Calculated properties

When Ta26SmBC26 in No. 164 is calculated with r²SCAN, the elastic shear modulus is 223 GPa and the elastic modulus is 544 GPa.
When Re2Pt4N in P63/mmc is calculated with r²SCAN, the elastic shear modulus is 99 GPa and the elastic modulus is 269 GPa.